{"formula": "interstitial C near the interface of SiO2 on the polar faces of 4H-SiC", "case": "2.2 Å deep in a-SiO2 on C-face 4H-SiC (000-1), interface 2, bonded to 2 O and 1 Si in charge state +2, to 1 O and 2 Si in charge state -2", "xc": "HISS", "remark": "one site in one model; includes a wider rearrangement of the stack; the same calculation in HSE06 missed its lab check", "transition level above valence band of 4H-SiC (+2/0) [eV]": 1.01, "transition level above valence band of 4H-SiC (0/-1) [eV]": 3.27}